With an independent-particle absorption spectrum (r2SCAN, shifted to HSE06's gap), we obtain for Ca$_3$TeO$_6$ (P2$_1$/c, monoclinic) (gap: HSE06, wavelength: 589, thickness: 500) a computed absorption onset relative to the band gap of 0.51 eV, a spread of the absorption onset energy E$_{onset}$ between polarisations of 0.06 eV, an α at λ = 589 nm of 0.00 per μm, a photovoltaic efficiency limit for an absorber thickness of 500 nm of 0.0 %, a n(589 nm) of 1.84 and an optical anisotropy Δn (589 nm) of 0.018.

Calculations on ThTeF2 (Pmmn) (gap: HSE06, wavelength: 500, thickness: 500) with an independent-particle absorption spectrum (r2SCAN+D4, shifted to HSE06's gap) yield a computed absorption onset relative to the band gap of 0.15 eV, a spread of the absorption onset energy E$_{onset}$ between polarisations of 0.07 eV, an α at λ = 500 nm of 12.91 per μm, a photovoltaic efficiency limit for an absorber thickness of 500 nm of 16.3 %, a n(500 nm) of 3.24 and an optical anisotropy Δn (500 nm) of 0.766.